Computed values

compound	case	theory	remark	core-level Hf 4f7/2 binding-energy shift (relative to the substrate's own line) [eV]
hydroxylated (-111) facet of m-HfO2 bearing 2.3 terminal and 2.3 bridging OH groups plus 2.3 adsorbed H2O per nm²	Hf atom (in C12H33HfN4; bonded to 4 N, and to 2 O of the surface) of reacted Hf(NEtMe)4 (turned into C12H33HfN4 (with H from the slab, on Hf and O)), 0.76 nm⁻² coverage	PBEsol ΔSCF on r2SCAN+rVV10 geometries	its lab check passed, but had no case like this; other products may be lower; less sure for a transition metal in a compound	-0.15